According to rev-vdW-DF2//r2SCAN+rVV10, Mo(CO)6 adsorbed on α-cristobalite SiO₂(101) (Si-H coverage 4.9 nm⁻²) (1.63 nm² cell) (remark: not checked against measurements) has a molecular ΔE_ads (negative for binding) of -0.33 eV.
At the optB88-vdW//r2SCAN+rVV10 level, SiHCl3 adsorbed on Ge(100)-(2×1):H with one H per dimer atom (1.28 nm² cell) (remark: not checked against measurements) shows a molecular ΔE_ads (negative for binding) of -0.40 eV.
At the optB88-vdW//r2SCAN+rVV10 level, MoO2Cl2 adsorbed on a full inhibitor layer of butanal (bound by butanal → C4H7O* + ½ H2; 5.4 per nm²) on clean platinum (111) surface (1.67 nm² cell) (remark: not checked against measurements; the reference layer relaxed to a lower form) shows a molecular ΔE_ads (negative for binding) of -0.49 eV.
According to rev-vdW-DF2//r2SCAN+rVV10, bis(cyclopentadienyl)dimethylhafnium adsorbed on a full inhibitor layer of butanal (bound by butanal → C4H7O* + ½ H2; 3.8 per nm²), less one molecule per cell, on clean ruthenium (0001) surface (1.57 nm² cell) (remark: not checked against measurements; the inhibitors move aside, over an unknown barrier) has a molecular ΔE_ads (negative for binding) of -0.78 eV.
At the r2SCAN+rVV10 level, MoCl5 adsorbed on a full inhibitor layer of butanethiol (bound by BuSH → C4H9S* + ½ H2; 5.9 per nm²) on clean copper (100) surface (1.01 nm² cell) (remark: not checked against measurements; the adsorbed precursor is ionized, so this holds only at about one per cell) shows a molecular ΔE_ads (negative for binding) of -1.44 eV.
According to ωB97M-V//r2SCAN+rVV10, HfCl4 adsorbed on a full inhibitor layer of HCOOH (bound by HCOOH + OH* → CHO2* + H2O; 6.7 per nm²) on amorphous HfO₂ surface bearing 6.7 OH groups per nm² (1.19 nm² cell) (remark: not checked against measurements; one patch of a glass that a learned potential made) has a molecular ΔE_ads (negative for binding) of -1.35 eV.
At the rev-vdW-DF2//r2SCAN+rVV10 level, MoOCl4 adsorbed on a full inhibitor layer of butanethiol (bound by BuSH → C4H9S* + ½ H2; 6.1 per nm²), less one molecule per cell, on clean tungsten (110) surface (1.48 nm² cell) (remark: not checked against measurements; the reference layer relaxed to a lower form) shows a molecular ΔE_ads (negative for binding) of -3.41 eV.
According to optB88-vdW//r2SCAN+rVV10, tetrakis(dimethylamido)hafnium adsorbed on θ-TaN(0001), with a full layer of NH in the places of the next N (0.89 nm² cell) (remark: not checked against measurements; a structure isn't fully relaxed; its electronic state is in doubt) has a molecular ΔE_ads (negative for binding) of -1.12 eV.